Calculated properties

Within GGA-PBEsol, orthorhombic PrCo2In [Pmma] is found to have a mass density of 8.44 g/cm3, a decomposition energy (negative if stable) of 71 meV/atom and a density of states at the Fermi energy of 1.45 per eV per atom.